{"formula": "C4H7BrINTe2", "sg": "Cc, monoclinic", "case": "[001] axis strained uniaxially by +2%", "xc": "r²SCAN", "remark": "doubtful", "electron effective mass [mₑ]": 2.78}
{"formula": "beta-oxygen", "case": "-1% equibiaxial strain in (0001)", "xc": "HSE06+D3", "remark": "doubtful: two programs disagree under rVV10", "lattice parameter along the a axis [Å]": 3.390, "lattice constant c [Å]": 11.30, "nearest-neighbor distance averaged over all atoms [Å]": 1.210, "shortest center-to-vertex distance in the O coordination polyhedron [Å]": 1.210, "distance from O to its farthest first-shell neighbor [Å]": 1.210, "measured": "unstrained O2 (β, R-3m): a = 3.307, c = 11.256 Å (38 K)"}